Calculated properties

- intermetallic Y₆Rh₄Zn₃Au₃ [Amm2]: DFT-r2SCAN mean separation ⟨d⟩ between zinc and its 10 closest neighbors 2.999 Å